| Formula | Space group | Case | Functional | Remark | Substitutional energy [eV] |
|---|---|---|---|---|---|
| HfSn3S2Se6 | P2/m | phosphorus replacing sulfur, substituted fraction x = 1/4 | DFT (LDA) | doubtful: it includes the strain energy of another functional's geometry | 2.08 |
| Ba5V5O14 | P-3m1 | zirconium replacing vanadium (site 2 of 3), substituted fraction x = 1/5 | DFT-PBEsol | doubtful | -1.58 |
| PdCuTe4 | P2/m | phosphorus replacing tellurium (next to 1 Cu and 2 Pd), substituted fraction x = 1/32 | vdW-DF3-opt2 | doubtful: it includes the strain energy of another functional's geometry | 0.65 |
| La2Cu2O5 | P42/m | hafnium replacing lanthanum, substituted fraction x = 1/8 | DFT-PBEsol | - | 0.01 |